Crystal & Space group & Case & Theory & Remark & Result \\
\hline
WPdNi2Ge2 & P4mm & - & DFT-PBEsol & - & near-Fermi-level density of states (DOS, window half-width ≈ 0.4 eV) 0.708 states/eV per atom \\
PdAu2Ag5 & #55 & Ni_{Ag} (site 1 of 3), 5% Ni substitution & vdW-DF3-opt1 & - & near-Fermi-level density of states (DOS, window half-width ≈ 0.4 eV) 0.354 states/eV per atom \\
Pt5Al & C2/m & (100) surface, 17.2 Å film & HISS & doubtful: it includes the strain energy of another functional's geometry & surface energy σ 1.72 J/m² \\
Mg6La2Ge3 & - & (10-10) film, about 7 Å thick (on the ordered crystal's own axes), with Pb for the outermost Ge & optB86b-vdW & - & work function φ 3.92 eV \\
Pd3Pt2NiGe3 & #6 & Ir_{Pt} (4-fold site), 1 in every 8 substituted & optB88-vdW & doubtful: it includes the strain energy of another functional's geometry & substitution energy 0.59 eV \\
HfSnO4(010) & #13 & 11.5-Å-thick slab & DFT-HSE06 & - & surface energy σ 1.53 J/m² \\
La7Rh3 & #186 & - & DFT-r2SCAN & - & computed HOMO-LUMO energy gap ΔE_HL 0.000 eV \\
Mg2NiSi(10-10) & #194 & 10.6-Å-thick slab & PET-OMat-S (machine-learned potential) & - & surface energy σ 1.41 J/m² \\
W4S4TeSe3 & #8 & - & PET-MAD-S 1.6+D3(BJ) (machine-learned potential) & - & VRH shear modulus G 37.11 GPa; Hill-averaged Young's modulus 91.49 GPa; ω_max(Γ) of the simulation cell 421.7 cm⁻¹; ΔH_mix relative to WSSe (P-6m2) and WSTe (P-6m2) 1.006 meV per atom; VRH Poisson's ratio 0.233 \\
In3GaPSb3(010) & #8 & 6.6-Å-thick slab & DFT-r2SCAN & - & ionisation energy 4.98 eV \\
RuIrCu2Al8 & #89 & neutral V_{Ir}, simulation box of 48 atoms & DFT-r2SCAN & - & mean radial displacement of the defect's first coordination shell (positive outward) -0.039 Å; maximum host-atom displacement Δr_max 0.271 Å \\
Hf2Ga2Al & #43 & neutral Al_{Hf}, simulation box of 30 atoms & DFT-HSE06 & - & near-Fermi-level density of states (DOS, window half-width ≈ 0.4 eV) 0.361 states/eV per atom \\
ZnCd4Se2S3 & C2 & - & PET-MAD-S 1.6 (machine-learned potential) & - & VRH shear modulus G 17.99 GPa; Hill-averaged Young's modulus 48.93 GPa; ω_max(Γ) of the simulation cell 296.2 cm⁻¹; ΔH_mix relative to ZnCd4Se5 (I-4) and ZnCd4S5 (I-4) 2.985 meV per atom; VRH Poisson's ratio 0.360; aggregate compressional wave velocity V_P 4.039 km s⁻¹ \\
Sc2TiSnN & #123 & Fe_{Sn}, 12.5% Fe substitution & DFT-PBEsol & doubtful & net spin magnetic moment per cell 0.206 μ_B \\
PdGeSe4 & #10 & two-dimensional structure, 1 monolayer & r²SCAN+D3(BJ) & - & ionisation energy 5.80 eV \\
HfV2WN2 & #99 & P_{N} (next to 4 Hf, 1 V and 1 W), 12.5% P substitution & DFT (LDA) & - & near-Fermi-level density of states (DOS, window half-width ≈ 0.4 eV) 0.582 states/eV per atom \\